Compound & Space group & Case & Functional & Remark & Result \\
\hline
C & Fd-3m & Be on C's site next to N on C's site, charge 0, spin 1/2, about Cs symmetry, nucleus: C with 3 C at 1.50 to 1.53 Å and 1 Be at 1.64 Å, 2.7 Å from the atom with the most spin, mean of 2 alike & r2SCAN on HSE06 geometries & in a test radical the isotropic part was over 25% off the all-electron value & isotropic ¹³C hyperfine coupling constant 20.4 MHz; axial component b of the carbon-13 hyperfine tensor (A∥ = a + 2b) 8.96 MHz \\
4H-silicon carbide & P6$_{3}$mc, No. 186 & Ti–N complex (Ti$_\text{Si}$–N$_\text{i}$), 4H polytype, charge +2, spin 1/2, on the quasi-cubic site of Si, about Cs symmetry, nucleus: C with 3 Si at 1.85 to 1.87 Å and 1 Ti at 1.96 Å, 2.71 Å from the atom with the most spin, mean of 2 alike & HSE06 & - & isotropic ¹³C hyperfine coupling constant 11.0 MHz; axial component b of the carbon-13 hyperfine tensor (A∥ = a + 2b) 3.71 MHz; Voronoi spin population of the atom 0.030 electrons; s-orbital spin population in the atom's PAW sphere 0.002 electrons; p-projected spin magnetization within the atom's PAW sphere 0.017 electrons \\